DFT results

When CeLaTa2SeS (P4mm) (1 + 1 superlattice) is calculated with LDA, the enthalpy of formation is -0.73 eV atom⁻¹.
We ran PET-OMat-S (machine-learned potential) on SrCaCo2O4 (P4/mmm, tetragonal) (1/1 superlattice) and found that its bulk modulus is 100 GPa.
When a 2D sheet of PtO2 (platinum dioxide) (bilayer, 180° twist, O on top of O) is calculated with PBE+D3(BJ), the ionization energy is 6.93 eV.
We ran optB88-vdW on Si2TeS3 (C2, monoclinic) and found that its direction-averaged hole mass mh (harmonic mean) is 1.836 m0.
When Y2PtAuZn2 (P4mm) (1 + 1 superlattice) is calculated with PW91, the volume is 20.2 Å³ per atom.
When AuNiPdSn (P3m1) is calculated with LDA, the density of states N(E) averaged over approximately EF ± 0.4 eV is 0.513 states/eV per atom.
When Al4SbAsBi2 (P-4m2, tetragonal) (3/3 superlattice) is calculated with PBEsol, the enthalpy of formation is -0.04 eV atom⁻¹.
We ran rSCAN on a 2D sheet of HfSe2 (hafnium diselenide) and found that its calculated electronic band gap is 1.19 eV.